DFT results

formula  space group  functional  result
Pt3Ag7  #12  r²SCAN  plasma frequency 5.69 eV; rms Fermi velocity 8.07 ×10⁵ m/s; resistivity times mean free path 13.2 ×10⁻¹⁶ Ω m²; lowest plasma frequency 5.40 eV; highest plasma frequency 6.00 eV; resistivity times mean free path along best axis 11.8 ×10⁻¹⁶ Ω m²
fluorite-type YbH2  -  r²SCAN  plasma frequency 3.30 eV; rms Fermi velocity 2.09 ×10⁵ m/s; resistivity times mean free path 15.4 ×10⁻¹⁶ Ω m²
Y2Fe3  Cmce  r²SCAN  plasma frequency 1.79 eV; rms Fermi velocity 1.82 ×10⁵ m/s; resistivity times mean free path 30.6 ×10⁻¹⁶ Ω m²; lowest plasma frequency 0.91 eV; highest plasma frequency 2.12 eV; resistivity times mean free path along best axis 22.5 ×10⁻¹⁶ Ω m²
Zr2Ni3Al9  C2/c  r²SCAN  plasma frequency 2.17 eV; rms Fermi velocity 2.68 ×10⁵ m/s; resistivity times mean free path 30.6 ×10⁻¹⁶ Ω m²; lowest plasma frequency 1.66 eV; highest plasma frequency 2.72 eV; resistivity times mean free path along best axis 20.1 ×10⁻¹⁶ Ω m²
Ba2Mg4In3Ga  P-4m2  r²SCAN  plasma frequency 4.43 eV; rms Fermi velocity 6.21 ×10⁵ m/s; resistivity times mean free path 16.2 ×10⁻¹⁶ Ω m²; lowest plasma frequency 3.82 eV; highest plasma frequency 4.70 eV; resistivity times mean free path along best axis 14.4 ×10⁻¹⁶ Ω m²
CoNiZnSn  #216  r²SCAN  plasma frequency 6.20 eV; rms Fermi velocity 8.79 ×10⁵ m/s; resistivity times mean free path 11.8 ×10⁻¹⁶ Ω m²; spin polarisation of current 64 %
TiNbNi  Fddd  r²SCAN  plasma frequency 2.51 eV; rms Fermi velocity 1.97 ×10⁵ m/s; resistivity times mean free path 16.9 ×10⁻¹⁶ Ω m²; lowest plasma frequency 2.20 eV; highest plasma frequency 2.75 eV; resistivity times mean free path along best axis 14.8 ×10⁻¹⁶ Ω m²
Ni2IrGa3  #123  r²SCAN  plasma frequency 5.61 eV; rms Fermi velocity 6.66 ×10⁵ m/s; resistivity times mean free path 10.7 ×10⁻¹⁶ Ω m²; lowest plasma frequency 5.05 eV; highest plasma frequency 5.88 eV; resistivity times mean free path along best axis 10.0 ×10⁻¹⁶ Ω m²
LaRh6SiSb3  P-6m2  r²SCAN  plasma frequency 3.30 eV; rms Fermi velocity 3.56 ×10⁵ m/s; resistivity times mean free path 17.8 ×10⁻¹⁶ Ω m²; lowest plasma frequency 3.20 eV; highest plasma frequency 3.35 eV; resistivity times mean free path along best axis 17.3 ×10⁻¹⁶ Ω m²
Na4Pb  #87  r²SCAN  plasma frequency 2.38 eV; rms Fermi velocity 5.49 ×10⁵ m/s; resistivity times mean free path 51.5 ×10⁻¹⁶ Ω m²; lowest plasma frequency 2.19 eV; highest plasma frequency 2.72 eV; resistivity times mean free path along best axis 34.4 ×10⁻¹⁶ Ω m²
Sc2CrAlC  P4/mmm  r²SCAN  plasma frequency 2.25 eV; rms Fermi velocity 3.51 ×10⁵ m/s; resistivity times mean free path 36.1 ×10⁻¹⁶ Ω m²; lowest plasma frequency 2.02 eV; highest plasma frequency 2.36 eV; resistivity times mean free path along best axis 33.0 ×10⁻¹⁶ Ω m²
VRuAs  P-62m  r²SCAN  plasma frequency 1.98 eV; rms Fermi velocity 1.97 ×10⁵ m/s; resistivity times mean free path 28.4 ×10⁻¹⁶ Ω m²; lowest plasma frequency 1.51 eV; highest plasma frequency 2.67 eV; resistivity times mean free path along best axis 19.3 ×10⁻¹⁶ Ω m²
Hf7Pt3  #186  r²SCAN  plasma frequency 1.66 eV; rms Fermi velocity 1.49 ×10⁵ m/s; resistivity times mean free path 30.6 ×10⁻¹⁶ Ω m²; lowest plasma frequency 1.65 eV; highest plasma frequency 1.67 eV; resistivity times mean free path along best axis 29.8 ×10⁻¹⁶ Ω m²
Ti2VPtC  P4/mmm  r²SCAN  plasma frequency 3.48 eV; rms Fermi velocity 3.56 ×10⁵ m/s; resistivity times mean free path 15.9 ×10⁻¹⁶ Ω m²; lowest plasma frequency 2.78 eV; highest plasma frequency 4.57 eV; resistivity times mean free path along best axis 9.74 ×10⁻¹⁶ Ω m²
TaNb2B2  P4/mbm  r²SCAN  plasma frequency 4.56 eV; rms Fermi velocity 6.18 ×10⁵ m/s; resistivity times mean free path 15.3 ×10⁻¹⁶ Ω m²; lowest plasma frequency 4.10 eV; highest plasma frequency 5.36 eV; resistivity times mean free path along best axis 11.5 ×10⁻¹⁶ Ω m²
BaNi6Ga4  #187  r²SCAN  plasma frequency 3.21 eV; rms Fermi velocity 3.01 ×10⁵ m/s; resistivity times mean free path 17.4 ×10⁻¹⁶ Ω m²; lowest plasma frequency 3.19 eV; highest plasma frequency 3.24 eV; resistivity times mean free path along best axis 15.8 ×10⁻¹⁶ Ω m²